{"formula": "Ti5Sn3O", "sg": "P63/mcm", "xc": "r2SCAN with the coupling to phonons", "Sommerfeld coefficient γ in r2SCAN [mJ/(mol K²)]": 15.71}
{"formula": "I₃La₄Si₂", "sg": "P-3m1, trigonal", "xc": "r2SCAN with the coupling to phonons", "Sommerfeld coefficient γ in r2SCAN [mJ/(mol K²)]": 9.74}
{"formula": "Zr6ON", "sg": "P-31c", "xc": "r2SCAN with the coupling to phonons", "Sommerfeld coefficient γ in r2SCAN [mJ/(mol K²)]": 11.52}
{"formula": "InRhSm₄", "sg": "F-43m, cubic", "xc": "r2SCAN with the coupling to phonons", "Sommerfeld coefficient γ in r2SCAN [mJ/(mol K²)]": 12.86}
{"formula": "CaZn₂", "sg": "Imma, orthorhombic", "xc": "r2SCAN with the coupling to phonons", "Sommerfeld coefficient γ in r2SCAN [mJ/(mol K²)]": 4.35}
{"formula": "AgHf₄Pd", "sg": "P4/mmm, tetragonal", "xc": "r2SCAN with the coupling to phonons", "Sommerfeld coefficient γ in r2SCAN [mJ/(mol K²)]": 13.57}
{"formula": "AcGa₂Ir₃", "sg": "P6/mmm, hexagonal", "xc": "r2SCAN with the coupling to phonons", "Sommerfeld coefficient γ in r2SCAN [mJ/(mol K²)]": 14.95}
{"formula": "Pr₃Sn₅", "sg": "Cmcm, orthorhombic", "xc": "r2SCAN with the coupling to phonons", "Sommerfeld coefficient γ in r2SCAN [mJ/(mol K²)]": 26.76}
{"formula": "Cu₂InTh", "sg": "Fm-3m, cubic", "xc": "r2SCAN with the coupling to phonons", "Sommerfeld coefficient γ in r2SCAN [mJ/(mol K²)]": 6.13}
{"formula": "Pt₃Ta", "sg": "Pmmn, orthorhombic", "xc": "r2SCAN with the coupling to phonons", "Sommerfeld coefficient γ in r2SCAN [mJ/(mol K²)]": 6.64}
{"formula": "C₃O₂Zr₈", "sg": "C2/m, monoclinic", "xc": "r2SCAN with the coupling to phonons", "Sommerfeld coefficient γ in r2SCAN [mJ/(mol K²)]": 24.29}
{"formula": "La₂NiSi", "sg": "Amm2, orthorhombic", "xc": "r2SCAN with the coupling to phonons", "Sommerfeld coefficient γ in r2SCAN [mJ/(mol K²)]": 23.38}